DFT results

Within HSE06, NbCo3 in No. 186 is found to have a spin moment of Nb of 0.44 μB and a spin moment of Co of 2.14 μB.
C15 NbCr2 was studied in MS2, where its spin moment of Nb equals 0.00 μB and its spin moment of Cr equals 0.00 μB.